First-principles data

formula, case, functional, remark, configuration-coordinate difference ΔQ between the q = -2 and q = -3 equilibrium geometries [amu^½ Å], largest atomic displacement between the -2 and -3 charge states [Å]
monoclinic hafnia, "Ru replacing Hf, total magnetization (μB): 0 for q = -2, 1 for q = -3", r2SCAN meta-GGA, one charge is never the lowest (negative U), 12.96, 1.20